Computed values

* Sc6IrO12 [R-3]: PBE0 calculated ε(lowest unoccupied) − ε(highest occupied) 2.836 eV, max. atomic spin moment ms 1.470 μB
* CsFeGaF6 [P312], neutral O interstitial, 27-atom cell: CAM-B3LYP calculated ε(lowest unoccupied) − ε(highest occupied) 2.420 eV, net magnetic moment of the simulation cell (spin only) 14 μB, max. atomic spin moment ms 4.272 μB
* K2UF6 [P-62m]: hybrid DFT (HSE06) calculated ε(lowest unoccupied) − ε(highest occupied) 3.490 eV, max. atomic spin moment ms 1.699 μB
* fergusonite yttrium orthotantalate [C2/c], Au on the Ta site, 1 of 4 replaced: r2SCANh calculated ε(lowest unoccupied) − ε(highest occupied) 2.635 eV